Compound & Space group & Functional & Remark & Enthalpy of formation [eV atom⁻¹] \\
\hline
Ag$_{3}$TaSSe$_{3}$ & R3m, #160 & LDA & doubtful: it includes the strain energy of another functional's geometry & -0.36 \\